crystal, method, interatomic distance between the central beryllium atom and the iodine atom of the ligand [Å], central Be atomic charge from intrinsic atomic orbitals [e], central-atom Be charge from Bader charge analysis [e]
gaseous BeI2, PBE0-D3(BJ), 2.159, 1.34, 1.62